Calculated properties

hexagonal manganese bismuthide (P6₃/mmc), at 3 GPa / PBEsol / net magnetic moment: 1.6 μB/atom; vs lab value: MnBi (low-temperature phase, P63/mmc) at ambient pressure: saturation moment per atom 1.98 μB
tetragonal Nb₂MgCaP₄ (P4/mmm) / MACE-MPA-0 (machine-learned potential) / formation energy: -0.6 eV/atom
tetragonal zirconium orthogermanate (I-4m2) / PBE / elastic constant C13: 121.3 GPa / elastic constant C33: 230.9 GPa / elastic constant C44: 37.53 GPa / Poisson's ratio (Hill average): 0.356 / longitudinal speed of sound in a polycrystal: 6.841 km/s / transverse speed of sound in a polycrystal: 3.231 km/s
Zr2Se3S (Cm), +1% biaxial strain in the (100) plane / PBE+D3(BJ) / volume: 24 Å³/atom
cubic Sc₄ZnCdO₈ (F-43m) / PBEsol / mean electron effective mass: 0.38 m_e
cubic hafnium(III) nitride (Fm-3m), on the lattice of InN / PET-OMat-S (machine-learned potential) / bulk modulus: 161 GPa; vs lab value: unstrained HfN (Fm-3m): bulk modulus 260 GPa
trigonal NbSi₂CGe₂ (P3m1) / PW91 / density of states within about 0.2 eV of the Fermi level: 0.396 states/eV per atom
Sc2AlN3 (I-4m2) / PBE / volume: 13 Å³/atom
WMo (Cmmm), -2% biaxial strain in the (001) plane / PBEsol (remark: doubtful: the k-mesh, or the interpolation on it, may be too coarse) / density of states within about 0.2 eV of the Fermi level: 0.558 states/eV per atom
PbHfNP, sheet, -3% biaxial strain in its plane / PBE (remark: doubtful) / mean distance to the nearest neighbour: 2.441 Å / height between the outermost atoms: 4.630 Å / shortest distance from P to its first shell of neighbours: 2.817 Å / longest distance from P to its first shell of neighbours: 2.840 Å
monoclinic AlInB₂N₄ (Pm), +2% biaxial strain in the (010) plane / PBE / mean electron effective mass: 0.24 m_e
orthorhombic PdZrSi₂ (Pmc2₁) / PET-OMat-S (machine-learned potential) / volume: 16 Å³/atom